Relaxed structures from a DFT study of Be on Ga's site at the As core of the Frank partial of vacancy type in GaAs (F-43m)

They can include metastable forms and reference structures, such as a clean host or a free molecule. Learned potentials proposed many of the starting structures, and made any amorphous part.

The defect in the dipole's cell (As308BeGa307, charge -1), relaxed in r2SCAN:
616
Lattice="21.3215 -21.2769 -1.8854 20.0624 21.2769 1.9412 0 0 16.0337" pbc="T T T"
As 23.973 -11.878 0.05
Ga 26.295 -11.047 0.028
As 26.294 -8.587 0.033
Ga 28.542 -7.619 0.009
As 33.069 -7.46 0.033
Ga 7.864 -6.632 0.043
As 28.513 -5.209 0.024
Ga 24.01 -4.545 0.041
As 7.914 -4.165 0.031
Ga 30.557 -3.883 0.036
Ga 10.277 -3.597 -0.035
Ga 3.351 -2.955 0.03
As 24.103 -2.11 0.039
Ga 29.544 -1.7 0.036
Ga 26.366 -1.225 0.022
As 3.494 -0.473 0.041
As 37.708 -0.356 0.049
As 19.103 -18.343 0.091
Ga 21.492 -17.582 0.093
As 21.585 -15.118 0.072
Ga 23.947 -14.344 0.058
Ga 16.946 -14.1 0.077
As 17.001 -11.634 0.07
Ga 19.348 -10.948 0.064
Ga 12.429 -10.397 0.077
As 19.38 -8.498 0.062
As 12.445 -7.943 0.089
Ga 21.703 -7.755 0.052
Ga 14.813 -7.383 0.058
Ga 35.271 -6.266 0.052
As 21.709 -5.309 0.053
As 14.846 -4.953 0.059
Ga 17.191 -4.323 0.065
As 35.279 -3.738 0.05
Ga 37.636 -2.853 0.055
As 17.244 -1.906 0.087
Ga 19.558 -1.171 0.067
Ga 12.693 -0.563 0.066
As 12.594 1.793 0.762
Ga 9.485 7.564 1.774
As 7.372 6.169 1.932
As 14.091 7.64 1.92
As 9.533 10.025 1.876
As 16.304 11.019 1.95
Ga 11.683 11.325 1.912
Ga 27.473 -14.305 2.024
As 27.479 -11.798 2.039
Ga 29.692 -10.632 2.018
As 29.763 -8.165 2.034
Ga 25.154 -7.77 2.04
Ga 31.894 -6.79 2.041
As 25.153 -5.318 2.042
Ga 27.412 -4.388 2.027
As 31.89 -4.277 2.041
As 4.504 -3.834 2.031
Ga 6.893 -3.155 2.032
Ga 34.054 -2.938 2.047
As 27.729 -1.956 2.031
Ga 22.994 -1.249 2.048
As 7.172 -0.649 2.016
As 34.064 -0.306 2.04
Ga 4.815 0.319 2.019
Ga 31.874 0.994 2.03
As 22.989 1.179 2.046
Ga 25.295 1.954 2.033
As 4.977 2.816 2.005
As 32.154 3.478 2.021
Ga 7.408 3.574 1.965
Ga 34.539 4.033 2.023
As 25.3 4.361 2.023
As 18.537 4.524 2.045
Ga 27.644 4.929 2.02
Ga 20.822 5.302 2.028
As 34.65 6.52 2.012
As 27.723 7.363 2.005
As 20.844 7.742 1.993
Ga 30.101 7.868 2.007
Ga 23.156 8.481 1.997
Ga 16.328 8.574 1.962
As 30.123 10.325 1.999
As 23.186 10.924 1.982
Ga 25.525 11.608 1.989
Ga 18.607 11.862 1.964
As 25.562 14.055 1.977
As 18.634 14.319 1.955
Ga 20.973 15.103 1.966
As 21.042 17.563 1.958
As 22.68 -18.408 2.101
Ga 17.936 -17.49 2.094
As 25.124 -15.153 2.066
As 18.063 -15.011 2.08
Ga 20.426 -14.279 2.077
As 20.481 -11.815 2.067
As 13.546 -11.332 2.07
Ga 22.819 -11.048 2.056
Ga 15.899 -10.712 2.073
As 22.843 -8.589 2.053
As 15.922 -8.261 2.074
As 8.958 -7.561 2.054
Ga 18.27 -7.619 2.067
Ga 11.307 -6.952 2.062
As 18.294 -5.183 2.07
As 11.323 -4.47 2.066
Ga 20.608 -4.452 2.059
Ga 13.73 -4.089 2.059
As 20.688 -2.016 2.061
As 13.694 -1.694 2.061
Ga 16.073 -1.067 2.075
Ga 38.949 0.454 2.051
As 16.248 1.323 2.089
Ga 18.514 2.094 2.06
Ga 13.955 5.24 2.124
As 11.527 4.734 2.411
As 12.736 1.506 3.343
As 10.857 6.86 3.643
Ga 12.891 8.263 3.898
As 12.89 10.701 3.922
As 15.146 14.245 3.944
As 17.5 17.596 3.948
As 19.966 20.875 3.948
Ga 26.282 -11.048 4.044
As 26.286 -8.586 4.047
As 12.447 -7.931 4.043
Ga 28.517 -7.586 4.029
As 33.075 -7.475 4.043
As 28.5 -5.187 4.039
Ga 24.014 -4.547 4.049
Ga 30.555 -3.881 4.042
As 35.279 -3.739 4.05
Ga 3.352 -2.958 4.027
Ga 29.543 -1.699 4.018
Ga 26.368 -1.231 4.046
As 3.498 -0.476 3.998
Ga 1.161 0.396 3.995
As 30.534 0.5 4.038
Ga 35.357 0.515 4.036
As 26.399 1.15 4.046
Ga 21.856 2.019 4.05
Ga 15.014 2.111 4.023
As 8.564 2.618 4.03
As 35.615 3.048 4.032
Ga 3.757 3.645 3.988
As 28.734 4.119 4.043
As 21.913 4.453 4.039
Ga 31.122 4.482 4.038
Ga 24.218 5.193 4.044
Ga 17.417 5.342 4.043
As 31.21 6.94 4.017
Ga 33.574 7.485 4.019
As 24.27 7.623 4.002
As 17.435 7.776 3.987
Ga 26.609 8.279 3.988
Ga 19.729 8.583 3.998
As 26.641 10.713 3.986
As 19.745 11.032 3.975
Ga 29.015 11.256 4
Ga 15.125 11.764 3.952
Ga 22.071 11.797 3.983
As 22.118 14.253 3.972
Ga 24.471 14.972 3.983
Ga 17.462 15.126 3.956
Ga 19.869 18.398 3.957
As 19.106 -18.344 4.102
Ga 21.496 -17.585 4.106
As 21.583 -15.121 4.084
Ga 23.944 -14.347 4.073
Ga 16.944 -14.105 4.082
As 23.965 -11.881 4.063
As 17.001 -11.639 4.074
Ga 19.349 -10.95 4.072
Ga 12.435 -10.385 4.059
As 19.381 -8.499 4.069
Ga 21.705 -7.757 4.059
Ga 14.81 -7.358 4.081
Ga 7.857 -6.629 4.058
Ga 35.273 -6.269 4.057
As 21.713 -5.311 4.06
As 14.834 -4.921 4.087
Ga 17.186 -4.317 4.075
As 7.9 -4.159 4.06
Ga 37.635 -2.852 4.063
As 24.104 -2.113 4.053
As 17.239 -1.899 4.063
Ga 19.553 -1.164 4.055
Ga 12.706 -0.755 4.133
As 37.706 -0.354 4.053
Ga 8.245 0.123 4.14
As 19.557 1.266 4.091
As 15.157 4.504 4.082
Ga 10.268 -3.63 4.174
Ga 11.048 3.126 4.19
As 10.351 -1.214 4.813
Ga 28.613 1.828 4.8
Ga 9.581 7.302 5.772
As 9.604 9.861 5.833
As 7.357 6.139 5.898
As 13.989 7.52 5.938
Ga 11.685 11.3 5.924
Ga 27.505 -14.322 6.047
As 27.493 -11.812 6.037
Ga 29.723 -10.678 5.957
As 29.776 -8.196 6.005
Ga 31.892 -6.789 6.039
Ga 27.411 -4.381 6.047
As 31.89 -4.273 6.046
As 4.468 -3.848 6.04
As 27.747 -1.952 6.046
As 34.125 -0.337 6.049
Ga 4.665 0.338 6.028
Ga 31.933 0.873 6.039
Ga 25.221 1.913 6.039
As 4.956 2.818 5.997
As 32.152 3.414 6.03
Ga 7.388 3.59 6.006
Ga 34.525 4.023 6.034
As 25.341 4.343 6.03
Ga 27.669 5.063 6.026
Ga 20.8 5.291 6.042
As 34.648 6.512 6.026
As 27.709 7.461 6.012
As 20.854 7.734 5.999
Ga 30.105 7.888 6.015
Ga 16.242 8.509 5.981
Ga 23.165 8.481 6.004
As 30.131 10.341 6.007
As 23.186 10.923 5.99
As 16.28 10.975 5.962
Ga 25.53 11.588 5.996
Ga 18.587 11.84 5.975
As 25.561 14.041 5.989
As 18.624 14.304 5.964
Ga 20.966 15.095 5.972
As 21.04 17.558 5.962
As 22.693 -18.407 6.114
Ga 17.934 -17.489 6.102
As 25.142 -15.152 6.075
As 18.06 -15.009 6.089
Ga 20.422 -14.278 6.086
As 20.479 -11.814 6.077
As 13.536 -11.311 6.077
Ga 22.816 -11.046 6.067
Ga 15.897 -10.724 6.077
As 22.842 -8.587 6.064
As 15.923 -8.279 6.073
Ga 25.153 -7.767 6.052
As 8.971 -7.569 6.06
Ga 18.268 -7.624 6.073
Ga 11.357 -7.085 6.076
As 25.153 -5.315 6.054
As 18.29 -5.19 6.074
As 11.409 -4.658 6.081
Ga 20.603 -4.459 6.064
Ga 13.743 -4 6.098
Ga 6.836 -3.161 6.061
Ga 34.069 -2.954 6.055
As 20.659 -2.024 6.065
As 13.849 -1.557 6.141
Ga 22.971 -1.259 6.054
Ga 16.199 -1.026 6.087
As 6.923 -0.634 6.079
Ga 38.958 0.452 6.059
As 22.943 1.168 6.05
As 16.046 1.375 6.131
Ga 18.378 2.11 6.079
As 18.5 4.536 6.069
Ga 13.889 5.068 6.072
As 12.1 3.426 6.356
As 10.378 -1.181 7.341
Ga 28.613 1.83 7.273
As 10.712 6.849 7.848
Ga 12.83 8.193 7.939
As 12.874 10.658 7.936
Ga 26.295 -11.049 8.047
Ga 28.543 -7.621 8.026
As 28.514 -5.211 8.04
As 7.914 -4.166 8.047
Ga 10.278 -3.61 7.983
Ga 3.352 -2.955 8.046
Ga 26.366 -1.225 8.038
Ga 8.327 0.212 7.963
Ga 1.159 0.397 8.034
As 30.532 0.5 8.038
As 26.4 1.155 8.033
As 8.586 2.815 8.046
As 35.615 3.046 8.038
Ga 3.776 3.647 8.005
As 28.734 4.125 8.012
As 21.918 4.45 8.041
Ga 31.123 4.483 8.018
Ga 24.221 5.192 8.016
As 31.21 6.942 8.018
Ga 33.57 7.499 8.023
As 24.268 7.622 8.013
As 17.443 7.777 7.983
Ga 26.607 8.275 8.033
Ga 19.735 8.581 7.993
As 26.637 10.708 8.012
As 19.746 11.029 7.981
Ga 29.009 11.253 8.01
Ga 15.107 11.751 7.958
Ga 22.069 11.792 7.99
As 15.14 14.24 7.952
As 22.109 14.247 7.98
Ga 24.458 14.96 7.987
Ga 17.46 15.125 7.964
As 17.502 17.598 7.956
Ga 19.876 18.401 7.965
As 19.991 20.879 7.956
As 19.104 -18.343 8.107
Ga 21.494 -17.582 8.11
As 21.586 -15.118 8.089
Ga 23.948 -14.343 8.078
Ga 16.946 -14.1 8.093
As 23.973 -11.878 8.067
As 17.001 -11.634 8.085
Ga 19.348 -10.948 8.08
Ga 12.429 -10.398 8.094
As 26.295 -8.588 8.05
As 19.38 -8.498 8.077
As 12.445 -7.944 8.105
Ga 21.703 -7.755 8.068
As 33.069 -7.46 8.05
Ga 14.813 -7.384 8.074
Ga 7.864 -6.634 8.059
Ga 35.272 -6.266 8.069
As 21.71 -5.31 8.068
As 14.846 -4.953 8.075
Ga 24.011 -4.545 8.057
Ga 17.192 -4.324 8.082
Ga 30.557 -3.884 8.052
As 35.279 -3.738 8.067
Ga 37.636 -2.853 8.072
As 24.103 -2.111 8.054
As 17.244 -1.906 8.103
Ga 29.544 -1.701 8.052
Ga 19.558 -1.171 8.084
Ga 12.697 -0.583 8.115
As 3.494 -0.471 8.058
As 37.707 -0.356 8.065
Ga 35.358 0.513 8.061
As 19.565 1.26 8.051
Ga 21.862 2.016 8.055
As 15.101 4.524 8.122
Ga 17.378 5.346 8.081
Ga 14.944 2.121 8.235
Ga 10.751 4.333 8.168
As 12.59 1.745 8.914
Ga 9.48 7.559 9.807
As 14.089 7.652 9.947
As 9.535 10.02 9.895
Ga 11.686 11.324 9.932
Ga 29.693 -10.635 10.039
As 29.764 -8.168 10.05
Ga 27.412 -4.389 10.043
As 4.503 -3.834 10.049
As 27.729 -1.956 10.046
As 7.17 -0.651 10.041
Ga 4.812 0.317 10.038
Ga 31.874 0.994 10.046
Ga 25.297 1.954 10.048
As 4.973 2.817 10.029
As 32.154 3.478 10.038
Ga 7.39 3.595 10.047
Ga 34.539 4.033 10.04
As 25.3 4.361 10.039
Ga 27.644 4.929 10.036
Ga 20.818 5.302 10.044
As 7.365 6.175 9.958
As 34.65 6.52 10.029
As 27.723 7.362 10.021
As 20.843 7.742 10.01
Ga 30.101 7.868 10.024
Ga 23.156 8.48 10.014
Ga 16.332 8.578 9.982
As 30.123 10.325 10.015
As 23.185 10.924 9.999
As 16.304 11.022 9.968
Ga 25.525 11.607 10.005
Ga 18.608 11.863 9.982
As 25.561 14.054 9.994
As 18.634 14.32 9.972
Ga 20.974 15.104 9.983
As 21.042 17.563 9.975
As 22.679 -18.408 10.119
Ga 17.936 -17.49 10.11
As 25.124 -15.153 10.086
As 18.062 -15.011 10.097
Ga 20.426 -14.279 10.094
Ga 27.474 -14.304 10.064
As 20.481 -11.815 10.084
As 27.479 -11.798 10.059
As 13.546 -11.332 10.087
Ga 22.819 -11.048 10.073
Ga 15.899 -10.714 10.089
As 22.843 -8.589 10.07
As 15.923 -8.264 10.089
Ga 25.154 -7.77 10.056
As 8.958 -7.563 10.071
Ga 18.27 -7.621 10.083
Ga 11.307 -6.956 10.08
Ga 31.894 -6.791 10.059
As 25.153 -5.318 10.058
As 18.296 -5.185 10.085
As 11.323 -4.474 10.086
Ga 20.61 -4.454 10.075
As 31.889 -4.277 10.057
Ga 13.731 -4.107 10.081
Ga 6.893 -3.161 10.051
Ga 34.054 -2.938 10.064
As 20.69 -2.017 10.076
As 13.705 -1.712 10.091
Ga 22.996 -1.249 10.063
Ga 16.083 -1.072 10.096
As 34.064 -0.306 10.057
Ga 38.949 0.454 10.067
As 22.991 1.178 10.059
As 16.254 1.318 10.106
Ga 18.52 2.095 10.077
As 18.53 4.524 10.064
Ga 13.983 5.258 10.154
As 11.564 4.736 10.583
As 12.742 1.511 11.437
As 10.849 6.881 11.691
Ga 12.9 8.27 11.937
As 12.89 10.706 11.945
Ga 28.517 -7.585 12.045
Ga 3.352 -2.958 12.045
Ga 29.542 -1.698 12.035
As 3.497 -0.477 12.016
Ga 1.16 0.396 12.012
Ga 15.045 2.114 12.045
As 35.615 3.048 12.048
Ga 3.754 3.645 12.018
As 31.209 6.94 12.034
Ga 33.574 7.484 12.036
As 24.271 7.623 12.018
As 17.435 7.777 12.007
Ga 26.609 8.278 12.004
Ga 19.73 8.583 12.016
As 26.641 10.712 12.003
As 19.746 11.033 11.993
Ga 29.014 11.255 12.016
Ga 15.127 11.766 11.972
Ga 22.071 11.796 12
As 15.146 14.246 11.961
As 22.118 14.253 11.989
Ga 24.471 14.971 12
Ga 17.463 15.127 11.974
As 17.5 17.597 11.965
Ga 19.869 18.399 11.974
As 19.965 20.876 11.964
As 19.104 -18.344 12.118
Ga 21.493 -17.586 12.123
As 21.583 -15.121 12.101
Ga 23.943 -14.348 12.093
Ga 16.944 -14.105 12.099
As 23.964 -11.881 12.08
As 17.001 -11.64 12.091
Ga 19.349 -10.95 12.089
Ga 26.281 -11.046 12.063
Ga 12.435 -10.386 12.076
As 26.285 -8.584 12.063
As 19.381 -8.5 12.085
As 12.447 -7.933 12.061
Ga 21.705 -7.757 12.076
As 33.074 -7.474 12.061
Ga 14.813 -7.367 12.099
Ga 7.857 -6.631 12.076
Ga 35.272 -6.269 12.075
As 21.713 -5.311 12.077
As 28.499 -5.186 12.055
As 14.839 -4.931 12.107
Ga 24.015 -4.547 12.065
Ga 17.189 -4.323 12.091
As 7.898 -4.16 12.08
Ga 30.555 -3.881 12.059
As 35.278 -3.739 12.067
Ga 37.635 -2.852 12.08
As 24.105 -2.113 12.07
As 17.248 -1.905 12.08
Ga 19.56 -1.166 12.071
Ga 26.369 -1.231 12.062
As 37.706 -0.354 12.07
As 30.533 0.5 12.056
Ga 35.357 0.516 12.053
As 26.399 1.15 12.062
As 19.565 1.264 12.104
Ga 21.862 2.018 12.064
As 8.566 2.616 12.078
As 28.734 4.119 12.06
As 15.155 4.506 12.119
As 21.914 4.453 12.053
Ga 31.122 4.482 12.054
Ga 24.219 5.193 12.059
Ga 17.417 5.343 12.069
Ga 10.267 -3.634 12.194
Ga 12.704 -0.783 12.151
Ga 8.243 0.122 12.168
Ga 11.051 3.115 12.362
As 10.347 -1.219 12.834
Ga 28.612 1.829 12.817
Ga 9.579 7.302 13.835
As 7.36 6.126 13.925
As 9.602 9.862 13.857
Ga 11.682 11.301 13.947
Ga 29.719 -10.671 13.975
As 29.774 -8.19 14.022
Ga 4.665 0.337 14.045
As 4.955 2.816 14.018
As 32.151 3.414 14.047
As 25.341 4.342 14.045
Ga 27.669 5.063 14.042
As 34.648 6.512 14.043
As 13.997 7.508 13.965
As 27.709 7.46 14.029
As 20.857 7.735 14.016
Ga 30.105 7.888 14.032
Ga 16.24 8.51 14
Ga 23.167 8.482 14.02
As 30.131 10.34 14.024
As 23.187 10.923 14.007
As 16.281 10.976 13.98
Ga 25.53 11.588 14.013
Ga 18.587 11.841 13.993
As 25.56 14.04 14.007
As 18.625 14.305 13.981
Ga 20.966 15.096 13.989
As 21.04 17.558 13.979
As 22.689 -18.408 14.131
Ga 17.933 -17.489 14.119
As 25.142 -15.154 14.092
As 18.059 -15.009 14.106
Ga 20.422 -14.278 14.103
Ga 27.507 -14.322 14.065
As 20.478 -11.814 14.094
As 27.492 -11.811 14.053
As 13.536 -11.312 14.094
Ga 22.815 -11.046 14.084
Ga 15.897 -10.726 14.095
As 22.842 -8.586 14.081
As 15.924 -8.282 14.092
Ga 25.152 -7.765 14.069
As 8.971 -7.57 14.078
Ga 18.268 -7.626 14.091
Ga 11.356 -7.084 14.093
Ga 31.891 -6.786 14.056
As 25.153 -5.314 14.071
As 18.291 -5.191 14.092
As 11.408 -4.658 14.101
Ga 20.605 -4.459 14.081
Ga 27.411 -4.381 14.064
As 31.889 -4.27 14.064
Ga 13.745 -4.008 14.114
As 4.468 -3.849 14.058
Ga 6.835 -3.158 14.081
Ga 34.069 -2.953 14.072
As 20.661 -2.025 14.084
As 27.747 -1.951 14.063
Ga 22.973 -1.26 14.072
Ga 16.203 -1.031 14.101
As 6.922 -0.636 14.104
As 34.125 -0.336 14.066
Ga 38.958 0.452 14.076
Ga 31.933 0.873 14.056
As 22.944 1.168 14.067
As 16.07 1.37 14.143
Ga 25.222 1.913 14.056
Ga 18.395 2.11 14.093
Ga 7.4 3.564 14.082
Ga 34.524 4.023 14.051
As 18.509 4.536 14.088
Ga 13.863 5.045 14.111
Ga 20.806 5.292 14.058
As 13.855 -1.569 14.152
As 11.967 3.573 14.55
Ga 28.613 1.831 15.29
As 10.366 -1.171 15.36
As 10.731 6.811 15.878
Ga 8.313 0.279 15.976
Ga 3.772 3.643 16.021
As 28.734 4.126 16.029
Ga 31.122 4.483 16.035
Ga 24.223 5.192 16.033
As 31.209 6.942 16.035
Ga 33.57 7.499 16.04
As 24.268 7.622 16.03
As 17.449 7.781 15.999
Ga 12.814 8.184 15.954
Ga 19.739 8.584 16.009
As 12.873 10.651 15.954
As 26.637 10.708 16.029
As 19.748 11.031 15.998
Ga 29.009 11.253 16.027
Ga 15.104 11.748 15.975
Ga 22.071 11.793 16.007
As 15.139 14.238 15.969
As 22.109 14.247 15.997
Ga 24.458 14.961 16.004
Ga 17.458 15.124 15.981
As 17.501 17.597 15.972
Ga 19.875 18.401 15.982
As 19.991 20.879 15.973
Ga 1.16 0.397 16.051
As 30.532 0.5 16.055
Ga 35.358 0.514 16.078
As 26.399 1.155 16.052
As 19.568 1.259 16.071
Ga 21.864 2.016 16.073
As 8.692 2.826 16.053
As 35.614 3.046 16.056
As 15.12 4.528 16.139
As 21.921 4.45 16.058
Ga 17.386 5.351 16.097
Ga 26.607 8.276 16.05
Ga 14.965 2.126 16.233
Be 10.826 4.578 16.198
